Calculated properties

DFT (r2SCAN) gives Laves phase CsBi2 (remark: doubtful) a near-Fermi-level density of states (DOS, window half-width ≈ 0.2 eV) of 0.694 states/eV per atom.
DFT (r2SCAN) predicts that rock-salt YSe [Fm-3m] (+2.4% biaxial strain in the (001) plane) has a near-Fermi-level density of states (DOS, window half-width ≈ 0.2 eV) of 0.510 states/eV per atom, an average vF of 8.147 10⁵ m/s, an energy difference ΔE with respect to the unstrained lattice of 16.73 meV per atom and a direction-averaged in-plane stress σip (positive for tension) of 4.515 GPa.